Crystal & Symmetry & Case & Theory & Conduction-band effective mass [mₑ] \\
\hline
BaSrHf2O6 & Fm-3m & - & DFT-PBEsol & 0.45 \\
monoclinic hafnium dioxide & P2$_{1}$/c, #14 & +3% biaxial strain parallel to (001) & DFT-r2SCAN & 1.47 \\
Cd3ZnS3Se & Pm & - & DFT-PBEsol & 0.11 \\
lead tin titanium oxide Pb$_{2}$SnTiO$_{6}$ & P4mm, #99 & - & DFT-r2SCAN & 0.53 \\